First-principles data

According to r2SCAN+rVV10, actinium(III) iodide [P-6, No. 174] has a compression modulus of 12 GPa.
According to r2SCAN+U, Al2Fe3O12Si3 [Cc, No. 9] has a compression modulus of 179 GPa. When Al2Fe3O12Si3 (almandite garnet, Ia-3d) is measured, the bulk modulus is 174 GPa (isothermal, high-pressure X-ray diffraction).
At the r²SCAN level, Ba2Ir5Mg3Sc8 [I4/mmm, No. 139] shows a compression modulus of 26 GPa.
At the r²SCAN level, Be2MgN2 [P63/mmc, No. 194] shows a compression modulus of 191 GPa.
According to r2SCAN+U, MoO8RbVZn2 [P21/c, No. 14] has a compression modulus of 21 GPa.
According to GGA-PBEsol, Al2Ca4GaO10Sc [P21/c, No. 14] has a compression modulus of 133 GPa.
According to r²SCAN, Ga2NSc6 [Fm-3m, No. 225] has a compression modulus of 86 GPa.
According to r²SCAN, Cr7O12Rb3 [C2/m, No. 12] has a compression modulus of 115 GPa.
At the r2SCAN+rVV10 level, CdHg2Na2S4 [Pbcn, No. 60] shows a compression modulus of 34 GPa.
According to r²SCAN, FeIr2MnOs [I4mm, No. 107] has a compression modulus of 229 GPa.
According to r²SCAN, MgS2Sn [Pnma, No. 62] has a compression modulus of 30 GPa.
According to r²SCAN, BiP31Si8Sn8Zn16 [P1, No. 1] has a compression modulus of 80 GPa.
At the r²SCAN level, Ba2AgSi3 [Fddd] shows a compression modulus of 55 GPa.
According to r2SCAN+rVV10, NaCd2ScHf2S8 [P2221] has a compression modulus of 70 GPa.
According to r²SCAN, Hf4ZnC3Bi [P21/m] has a compression modulus of 144 GPa.
At the r²SCAN level, C3HfW2 [P63/mmc, No. 194] shows a compression modulus of 346 GPa.
At the r²SCAN level, Hf2N3 [Ia-3] shows a compression modulus of 224 GPa.
At the r2SCAN+rVV10 level, In3KTe5 [P213, No. 198] shows a compression modulus of 24 GPa.
At the r²SCAN level, Al3Ga5GeO14 [P1, No. 1] shows a compression modulus of 231 GPa.
According to r²SCAN, ordered Hf0.5Zr0.5O2 [P-1, No. 2] has a compression modulus of 172 GPa.
According to r²SCAN, Bi2KTa4Ti2 [I4/mmm, No. 139] has a compression modulus of 77 GPa.
At the r2SCAN+rVV10 level, RhPdBi2 [P-3m1] shows a compression modulus of 116 GPa.
According to r²SCAN, LiPd2Sn [Fm-3m, No. 225] has a compression modulus of 120 GPa.
According to r²SCAN, ordered Sr0.5Ca0.5O2 [C2/m, No. 12] has a compression modulus of 76 GPa.
At the r2SCAN+rVV10 level, Br4CdPb [P212121, No. 19] shows a compression modulus of 23 GPa.
According to r2SCAN+rVV10, Sr2LaO3 [I4/mmm] has a compression modulus of 110 GPa.
According to r²SCAN, Zr2Ti19Al39 [Pmmm] has a compression modulus of 115 GPa.
At the r²SCAN level, LiSm4Ni [F-43m] shows a compression modulus of 41 GPa.
According to r²SCAN, Ca4La6IrPd39Al10 [Pmmm] has a compression modulus of 125 GPa.
At the r²SCAN level, CsGa2S4Tl [C2/c, No. 15] shows a compression modulus of 23 GPa.
At the r2SCAN+rVV10 level, MgZn3Te4 [P-43m] shows a compression modulus of 48 GPa.
According to r²SCAN, CuRh2Sn3Zr3 [Imm2, No. 44] has a compression modulus of 129 GPa.